DFT results

crystal; space group; system; method; density of electronic states g(E) within roughly 0.4 eV on either side of the Fermi level [states/eV per atom]
hexagonal PtZn2Al; P6_3/mmc; neutral platinum-on-zinc antisite, cell size N_atoms = 32; DFT-r2SCAN; 0.241
hexagonal TiNbGaC; P6_3mc; -; DFT-r2SCAN; 0.323
monoclinic TaW2MoSe8; Cm; -; rev-vdW-DF2; 0.279
trigonal TaW3S3Se5; P3m1; -; HSE06+D3(BJ); 0.149